CuAl (space group C2/m, monoclinic) (off-stoichiometric, +0.2 at.% Cu, cell angle beta = 125 deg) was studied in RPBE + dilute-defect thermodynamics (remark: the same calculation in r2SCAN missed its lab check on diffusion in compounds; a lower path may exist), where its effective activation energy for diffusion along a via the Al antisite-vacancy pair at 300 °C (formation + migration) equals 2.42 eV and its effective activation energy for diffusion along a via the Cu antisite-vacancy pair at 300 °C (formation + migration) equals 1.92 eV.
Within RPBE + dilute-defect thermodynamics, Pd$_2$Al$_3$ (space group P$\bar{3}$m1, trigonal) (0.2 at.% Pd-rich) (remark: the same calculation in r2SCAN missed its lab check on diffusion in compounds; a lower path may exist) is found to have a total effective activation energy Q for diffusion perpendicular to the c axis by the Al antisite/vacancy defect pair at 300 °C, sum of formation and migration terms of 4.21 eV, a total effective activation energy Q for diffusion perpendicular to the c axis by the Pd antisite/vacancy defect pair at 300 °C, sum of formation and migration terms of 3.47 eV and an effective activation energy for divacancy-mediated diffusion in the basal plane at 300 °C (formation + migration) of 3.61 eV.